Calculated properties

Calculations on valence-band holes in hexagonal NaNbO₂ (No. 194) with HSE06 with spin–orbit coupling yield a Seebeck coefficient S at T = 300 K and doping concentration 1e+18 cm⁻³ of 451 μV/K, a Seebeck coefficient S at T = 300 K and doping concentration 1e+19 cm⁻³ of 258 μV/K, a Seebeck coefficient S at T = 300 K and doping concentration 1e+20 cm⁻³ of 98 μV/K and a Seebeck coefficient S at T = 300 K and doping concentration 1e+21 cm⁻³ of 27 μV/K.

With HSE06, we obtain for conduction electrons in half-Heusler HoPtBi a Seebeck coefficient S at T = 300 K and doping concentration 1e+18 cm⁻³ of 19 μV/K, a Seebeck coefficient S at T = 300 K and doping concentration 1e+19 cm⁻³ of -89 μV/K and a Seebeck coefficient S at T = 300 K and doping concentration 1e+20 cm⁻³ of -47 μV/K.